* NiPt3Ti4Ge4 in Amm2, substitutional arsenic impurity at the germanium site (next to 4 Pt), sublattice concentration 1/8: GGA-PBEsol ΔE_sub 0.60 eV
* Sc3GaAl2N6 in P3m1, O substituting for N (site 6 of 6), 1 in 18: MACE-MPA-0 (machine-learned potential) ΔE_sub -2.38 eV
* AlFeRu2 in R-3m, substitutional cobalt impurity at the iron site, sublattice concentration 1/8: r²SCAN (remark: doubtful: it includes the strain energy of another functional's geometry) ΔE_sub 0.83 eV
* AgNCO in R-3, substitutional boron impurity at the nitrogen site, sublattice concentration 1/12: r²SCAN (remark: doubtful: the cell isn't fully relaxed) ΔE_sub -0.23 eV